Crystal; System; Functional; Remark; Specific resistance added to the clean boundary's [fΩ m²]; Specific resistance [fΩ m²]; Mean electron reflection probability [%]; Landauer conductance per area [×10¹⁵ S/m²]
H at the Σ = 5 (310)[001] symmetric tilt grain boundary in bcc W; interstitial impurity, 6.3 impurity atoms per nm²; PBEsol + Landauer transport; "the same calculation in r2SCAN missed its lab check on pure metals' clean boundaries; the functionals differ widely on the added resistance; may not be converged"; 0.1; 1.13; 51.8; 0.4584
Co at the Σ9 (114)[1-10] symmetric tilt grain boundary in fcc Rh; substituting for Rh, 0.82 solute atoms per nm²; LDA + Landauer transport; "the same calculation in r2SCAN missed its lab check on pure metals' clean boundaries; what a magnetic solute adds depends strongly on the functional; may not be converged"; 0.010; 0.428; 50.2; 1.174
Ti at the (114)[11̄0] Σ9 STGB of fcc Ir; substitutional at Ir site, 3.19 solute atoms/nm²; LAK + Landauer transport; "the same calculation in r2SCAN missed its lab check on pure metals' clean boundaries; a lower structure may exist; may not be converged"; 0.199; 0.769; 60.8; 0.7909
P substituting for Si at the (111) twin boundary in MnP-type NiSi; 0.88 solute atoms per nm²; LAK + Landauer transport; "the same calculation in r2SCAN missed its lab check on pure metals' clean boundaries; may not be converged"; -0.020; 1.61; 49.4; 0.3072
W at the Σ9 (221)[11̄0] symmetric tilt boundary in body-centred cubic Mo; substitutional at Mo site, 1.12 solute atoms/nm²; r²SCAN + Landauer transport; "this method missed its lab check on pure metals' clean boundaries; the solute hardly binds there; the solute's site lies off the boundary plane; may not be converged"; 0.004; 0.898; 51.8; 0.5768
W at the Σ3 (112)[1-10] symmetric tilt grain boundary in fcc Cu; substituting for Cu, 1.6 solute atoms per nm²; PBEsol + Landauer transport; "the same calculation in r2SCAN missed its lab check on pure metals' clean boundaries; may not be converged"; 0.577; 0.681; 43.4; 0.6374
fluorine at the (213̄1) twin interface in hexagonal close-packed ruthenium; substitutional at Ru site, 3.21 solute atoms/nm²; r²SCAN + Landauer transport; "this method missed its lab check on pure metals' clean boundaries; the solute changed the boundary's structure; may not be converged"; 0.132; 0.899; 57.7; 0.6413